First-principles data

La$_4$NiBi$_2$ (#139); r2SCAN+rVV10; nearest neighbours (La–Ni) 2.53 Å; nearest neighbours (La–Bi) 3.34 Å
Pd$_2$Cu$_8$Zn (#2); DFT-r2SCAN; mean Bader basin volume (Pd) 15.7 Å³; mean Bader basin volume (Cu) 11.6 Å³; mean Bader basin volume (Zn) 11.4 Å³
Ba$_2$TbSbO$_6$ (#225); DFT-r2SCAN; elastic constant (C11) 289 GPa; elastic constant (C12) 73.5 GPa; elastic constant (C44) 73.5 GPa
Ni$_3$Co$_2$Se$_8$ (#12); DFT-r2SCAN; net magnetic moment 0.00 μB/atom
Cs$_2$KThAt$_6$ (#123); r2SCAN+rVV10; volume 55.2 Å³/atom
CuAs$_{10}$ (#2); r2SCAN+rVV10; energy above hull 4 meV/atom; cohesive energy 3.15 eV/atom; density 5.05 g/cm³
PdPt7Bi2As2 (I4/mmm); DFT-r2SCAN; unscreened plasma energy of free electrons 4.40 eV; least unscreened plasma energy over polarisations 2.68 eV; lowest plasmon 14.25 eV; plasmonic quality −ε1/ε2 at 633 nm 0.47; sunlight absorbed by an opaque piece 32 %; daylight through a 10 nm film 23 %
Mg$_2$InN (#166); DFT-r2SCAN; bulk modulus 67 GPa
YCoGa$_3$ (#221); DFT-r2SCAN; permittivity at 633 nm (ε1) 8.3; permittivity at 633 nm (ε2) 28
MnThBr$_6$ (#162); r2SCAN+U+rVV10 shifted to the HSE06 gap; refractive index at 589 nm (across c) 1.93; refractive index at 589 nm (along c) 2.04
tavorite LiFe(SO4)F (P-1); r2SCAN+U shifted to the HSE06 gap; onset of direct absorption at 1 per μm 5.08 eV; theoretical onset above band gap 0.90 eV; onset of direct absorption at 10 per μm 7.63 eV; direct absorption at 589 nm 0.00 per μm; efficiency of an ideal solar cell 0.5 μm thick by direct absorption 0.0 %
Zn$_4$MnSe$_5$ (#160); DFT-r2SCAN; mean electron effective mass 0.16 m_e
ScMoAl (#74); DFT-r2SCAN; absorption of a small sphere in water (400 to 700 nm) 16 μm²/μm³; absorption of a small sphere in water (700 to 1350 nm) 5.0 μm²/μm³
CsPrCdSe3 (Cmcm); r2SCAN+rVV10; mean Bader basin volume (Cs) 38.6 Å³; mean Bader basin volume (Pr) 20.6 Å³; mean Bader basin volume (Cd) 20.6 Å³; mean Bader basin volume (Se) 39.0 Å³
CsAg2MoBr8 (P-1); r2SCAN+U+rVV10; field gradient Vzz (Cs) 5.37 ×10²¹ V/m²; field gradient's asymmetry (Cs) 0.49; quadrupole coupling size (Cs) 0.446 MHz; highest NQR line (Cs) 0.093 MHz; field gradient Vzz (Ag) -4.10 ×10²¹ V/m²; field gradient's asymmetry (Ag) 0.25
Y$_2$RuSn (#123); DFT-r2SCAN; electrons per atom (filled shells, Sn 5p) 2.8; band centre from the Fermi level (filled shells, Sn 5p) -2.39 eV